Computed values

crystal & system & method & remark & result \\
\hline
pristine ruthenium (0001) substrate & C atom (in C12H13Ru; bonded to H, 2 C and Ru; C-C 1.44 to 1.52 Å, C-Ru 2.19 Å) of reacted (benzene)(1,3-cyclohexadiene)ruthenium (split into C12H13Ru (on Ru) and H (on Ru)), coverage 0.99 × 10¹⁴ cm⁻² & RPBE ΔSCF on r2SCAN+rVV10 geometries & not checked against measurements; other products may be lower & core-level C 1s binding-energy shift (relative to C bonded to H, 2 C and Ru in gaseous Ru(C6H6)(chd), 1.43, 1.52 and 2.16 Å from its heavy neighbours, after adding the adsorbate-free surface's work function) -0.45 eV \\
amorphous SiO2 with 4.1 OH per nm² & C atom (in a molecule with no bond to the surface; bonded to 4 C) of intact adsorbed tBuCOOH, coverage 0.69 per nm² & r2SCAN ΔSCF on r2SCAN+rVV10 geometries & not checked against measurements; one small patch, and a learned potential made the glass; the surface is metastable, as it has a lower form & core-level C 1s binding-energy shift (relative to C bonded to 4 C in gaseous tBuCOOH) -0.33 eV; initial-state part of the C 1s shift (relative to C bonded to 4 C in gaseous tBuCOOH) 0.36 eV; final-state (screening) part of the C 1s shift (relative to C bonded to 4 C in gaseous tBuCOOH) -0.69 eV \\